First-principles data

crystal	symmetry	case	functional	remark	N(E) within ~0.4 eV of EF [states/eV per atom]
PtNiSi2(100)	Pmn2_1	6.9 Å film	DFT-LDA	-	0.424
Zr2CSn MAX phase	P6_3/mmc	Si_C center, 1 in 8	DFT (PBE)	-	0.404
Ti3NbCN3	R3m	Bi_Ti center (site 1 of 3), 1 in 12	r2SCAN meta-GGA	-	0.379
BaThTe4	C2/m	-	DFT (PBEsol)	-	0.182
ZrTiN2	P4/mmm	P_N center (next to 2 Ti and 4 Zr), 1 in 16	PBEsol+U	-	0.416
TiIrO4	Cmmm	F_O center (next to 1 Ir and 2 Ti), 1 in 16	vdW-DF	-	0.337
TiTaAl4	Imma	-	DFT (PBE)	-	0.466
bcc Sn	Im-3m	-	MS2	doubtful	0.512